Co1 Ga4 Mn3 (P4/mmm, no. 123) / r2SCAN / net magnetization: 0.99 μB per atom